Calculated properties

We ran HSE06 on r²SCAN geometries on an H atom (neighbours Ga at 1.53 Å (which has 3 O); nearest O at 2.24 and 2.69 Å) at an O vacancy holding two H (charge 0; as two H on metals; the missing O was bonded to 2 In and 1 Zn; nearest metals In at 2.0 Å, In at 2.1 Å, Zn at 2.2 Å, Ga at 2.9 Å and Zn at 3.3 Å) in amorphous InGaZnO4 cooled from the melt at 3 K/ps (remark: such values missed their lab check, which had only other elements; a learned potential made the glass) and found that its ²H QCC (C_Q) is 0.086 MHz and its asymmetry parameter η of the electric field gradient tensor is 0.07.